Calculated properties

At the r²SCAN level, OsRuAl4 (Pmc21) (1 + 1 superlattice) shows a volume of 13.9 Å³/atom. At the PET-OMAD-S (machine-learned potential) level, tetragonal ordered Zr0.5Hf0.5O2 (I4_1/a, tetragonal) shows a volume of 11.0 Å³/atom. At the PBEsol level, trigonal Mg-Ag-In compound Mg2Ag3In (P-3m1, trigonal) shows a volume of 18.1 Å³/atom. According to PET-OMat-S (machine-learned potential), monoclinic titanium cobalt antimonide (Ti2CoSb) (P2_1/m, monoclinic) has a volume of 17.2 Å³/atom.